Simulation summary

VPd2Pt3 (#11) / r2SCAN / largest local spin moment inside an integration sphere 1.31 μ_B
LiPbYS3 (#12) / r2SCAN / convex hull distance ΔE_hull 29 meV per atom / cohesive energy of the solid 4.50 eV per atom / mass density 4.91 g/cm³ / spin-orbit-corrected formation energy per atom -1.563 eV per atom